KCdSb in P4/nmm; r2SCAN+rVV10; calculated Eg^dir 0.07 eV
Sr2NiH4 in C2/c; DFT-r2SCAN; calculated Eg^dir 1.19 eV